Simulation summary

gaseous OsI4, name: osmium tetraiodide by ωB97M-V//ωB97X-D3(BJ) (remark: the ion may have a lower form) → change in the cation's energy on relaxing from the neutral's geometry 0.01 eV
Mo(110) with 3.6×10¹⁴ cm⁻² Cl adsorbed on the terrace, etch step *MoO2Cl + *Cl → MoO2Cl2(g) (the Mo is an adatom, and takes Cl from the terrace), surface unit cell of 1.12 nm² by rev-vdW-DF2//r²SCAN+rVV10 (remark: not checked against measurements) → activation barrier 0.55 eV, reverse barrier (from an intermediate) 0.02 eV, overall barrier (largest rise from any state to a later one, desorption included) 5.30 eV
Σ41 (443)[1-10] symmetric tilt grain boundary in bcc W by PBEsol (remark: the same calculation in r2SCAN missed its lab check) → grain boundary energy 2.650 J/m²
4H-SiC, $\mathrm{Mn_{Si}}$, +1 charge state with 2 unpaired electrons, at the Si k site of the 4H polytype by PBEsol (partly with r²SCAN force constants) + T-matrix (remark: not checked against measurements; the defect's scattering is probably a little low; a weak resonance can come from the cell's size; leaves out scattering by the defect's spin or reorientation; from a small supercell, whose images affect the defect strongly) → resonant phonon-scattering frequency 6.2 THz
Si, ($\mathrm{C_{Si}}$–$\mathrm{V_{Si}}$) defect complex, lowest-energy state along the hop path by r2SCAN (remark: a rival form or path lies close; this method missed its lab check) → relaxation volume (charge -1, Fermi level at the valence band top) -31.4 Å³, relaxation volume (charge -1, Fermi level at the conduction band bottom) -28.5 Å³
SiF$_2$I* → SiFI* + F* on the Si-terminated TaSi$_2$(10$\bar{1}$2) surface by harmonic transition-state theory on RPBE//rev-vdW-DF2 → log10 of the forward rate constant in s⁻¹ (200 °C) 6.2, log10 of the forward rate constant in s⁻¹ (300 °C) 7.3, log10 of the forward rate constant in s⁻¹ (400 °C) 8.1, log10 of the backward rate constant in s⁻¹ (300 °C, per site at unit coverages) 10.5
a-SiO$_2$ (4.1 OH/nm²), O atom (in a molecule with no bond to the surface; bonded to 2 H; accepting an H bond from O, donating an H bond to O) of intact adsorbed H2O, coverage 0.69 × 10¹⁴ cm⁻² by HSE06 ΔSCF on r²SCAN+rVV10 geometries (remark: its lab check passed, but had no case like this; one small patch, and a learned potential made the glass; the surface is metastable, as it has a lower form) → core-level O 1s binding energy (from the vacuum level of the adsorbate-free surface, calibrated to one measured line) 539.17 eV, core-level O 1s binding-energy shift (relative to the substrate's own line) 1.00 eV
vacuum-separated HfO$_2$ (101) slab containing 3 cation planes and constructed from the tetragonal structure (space group P42/nmc), 3.6 x 3.6 x 5.2 Å reference cell for hkl, uncovered surfaces by LDA on r²SCAN+rVV10 geometries (remark: not checked against measurements) → surface energy (mean of both faces) 1.47 J/m², energy relative to the bulk monoclinic (P21/c) phase 797.5 meV per cation, energy of the crystal that it was cut from relative to the bulk monoclinic (P21/c) phase 114.6 meV per cation, magnitude of the difference between its faces' vacuum levels 0.00 eV
bare Cu2O(111), ordered monolayer of the phosphonic acid C6H6F9O3P (R-PO(OH)2 → RPO3H* + H*, R = 1H,1H,2H,2H-perfluorohexyl, H* on a surface anion) by optB88-vdW on rev-vdW-DF2 geometries (remark: not checked against measurements; a non-stoichiometric surface may be more stable; a small difference, which magnifies errors; at one density or more, a proton has passed between the heads, so the equation gives their average form; at one density or more, includes a rearrangement of the surface; at one density or more, protons moved, so the layer isn't quite the equation's product) → reaction energy per added molecule (on going from 1.61 to 2.15 per nm², negative if favourable) -3.1 eV
amorphous In2O3, In atom (with a share of the trapped electrons; neighbours O at 2.14, 2.22, 2.23, 2.25 and 2.32 Å; nearest metal In at 2.94 Å; 2.48 Å from the defect) at interstitial H (charge -1; as a hydroxyl; nearest metals In at 2.5 Å, In at 2.5 Å, In at 2.6 Å, In at 2.8 Å and In at 2.8 Å) by r²SCAN ΔSCF (remark: not checked against measurements; a learned potential made the glass; it may ionize in a larger cell; metals trap two of the electrons, and in HSE06 such forms are almost never as stable as charge +1; includes a lasting rearrangement of the glass; without the cell's charged background, about 0.2 eV higher per unit of positive charge) → core-level In 3d binding-energy shift (relative to its element's mean in the defect-free film) -0.62 eV
amorphous indium gallium zinc oxide with an atomic ratio of In:Ga:Zn = 5:1:6, In atom (neighbours O at 2.06, 2.15, 2.18 and 2.32 Å; H at 1.81 Å; nearest metal Zn at 3.10 Å; 1.81 Å from the defect) at an O vacancy holding one H (charge -1; as H on metal; the missing O was bonded to 3 In; nearest metals In at 1.9 Å, In at 2.2 Å, In at 2.4 Å, In at 2.5 Å and Ga at 3.6 Å) by HSE06 on r²SCAN geometries (remark: such values missed their lab check, which had only other elements; a learned potential made the glass; it may ionize in a larger cell; metals trap two of the electrons, and in HSE06 such forms are almost never as stable as charge +1; includes a lasting rearrangement of the glass) → quadrupole coupling C_Q of ¹¹⁵In -199 MHz, field-gradient asymmetry η 0.86
diffusion of the Ru self-interstitial along the Σ3 (111)[1-10] symmetric tilt grain boundary in CsCl-type RuAl by r2SCAN (remark: not checked against measurements) → segregation energy from the same defect in bulk RuAl (negative if bound) -3.92 eV
the gas-phase dissociative electron attachment e⁻ + Hf(CF3)(OMe)3 → Hf(OMe)3⁻ + CF3 by r²SCAN-D4//ωB97X-D3(BJ) (remark: not checked against measurements) → thermochemical threshold energy at 0 K 3.06 eV
tetragonal (P42/nmc) ZrO$_2$:Ga,F with Ga at a cation-site fraction of 3.12% and F at an anion-site fraction of 1.56%, zero stress, one Zr$_{31}$GaO$_{63}$F special quasirandom structure (SQS) by r2SCAN (remark: not checked against measurements) → mean optical permittivity 5.00
electron-induced dipolar dissociation of gaseous SnHI$_3$ into I⁻ and SnHI$_2$⁺ by ωB97M-V//ωB97X-D3(BJ) (remark: not checked against measurements) → thermochemical threshold energy at 0 K 7.10 eV
ScBr$_3$–ScSi(010) adsorption system (scandium/silicon surface termination, Miller indices in the c < a < b setting) by detailed balance with unit sticking on RPBE//rev-vdW-DF2 (remark: the same calculation in rev-vdW-DF2 missed its lab check on binding energies; the program warned about an electronic state) → log10 of the desorption rate constant in s⁻¹ (200 °C) -11.7, log10 of the desorption rate constant in s⁻¹ (300 °C) -6.6, log10 of the desorption rate constant in s⁻¹ (400 °C) -3.1